DFT results

OFR2 predicts that TiTaPt2AlCu3 (space group Pmm2, orthorhombic) (-1% biaxial strain in the (001) plane) has a density of states within about 0.2 eV of the Fermi level of 0.618 states/eV per atom.